Computed values

crystal	symmetry	system	functional	remark	result
polar orthorhombic hafnium oxide	Pca21, orthorhombic	O-site N neighboring Hf-site Y, in its lowest form at each charge	HSE06	not checked against measurements	change in defect formation energy at -1.5% volumetric strain under hydrostatic deformation, charge state 0 219 meV; change in defect formation energy at +1.5% volumetric strain under hydrostatic deformation, charge state 0 -214 meV; E_form(ε_biax = -2%) − E_form(ε_biax = 0), (001) plane, q = 0 305 meV; E_form(ε_biax = +2%) − E_form(ε_biax = 0), (001) plane, q = 0 -300 meV; ΔEf (q = 0) at -1% strain under uniaxial stress along [100] -32 meV; ΔEf (q = 0) at +1% strain under uniaxial stress along [100] 27 meV
4H-silicon carbide	P63mc, hexagonal	Si-site P neighboring Si-site vanadium, in its lowest form at each charge	HSE06	not checked against measurements	variation in defect formation energy with Fermi level at the top of the valence band, charge state +1, isotropic volume change of -1.5% 22 meV; variation in defect formation energy with Fermi level at the top of the valence band, charge state +1, isotropic volume change of +1.5% -22 meV; change in defect formation energy at -2% biaxial strain in the (001) plane for charge state +1, with the Fermi level at the VBM 185 meV; change in defect formation energy at +2% biaxial strain in the (001) plane for charge state +1, with the Fermi level at the VBM -44 meV; formation energy at -1% strain under [100] uniaxial stress relative to the unstrained crystal, charge state +1, energetically most favourable orientation, Fermi level at the valence band maximum 74 meV; formation energy at +1% strain under [100] uniaxial stress relative to the unstrained crystal, charge state +1, energetically most favourable orientation, Fermi level at the valence band maximum -14 meV